DFT results

According to r2SCAN+rVV10, NH3 adsorbate on the clean (110) surface of molybdenum (intact molecule, surface coverage 0.89 nm^-2) has a shortest bond from adsorbate N to surface Mo of 2.29 Å and a largest change in N-H bond length on adsorption of 0.003 Å.